Simulation summary

At the DFT (r2SCAN) level, AgPd2W in P4/mmm shows an E_form of -0.02 eV atom⁻¹.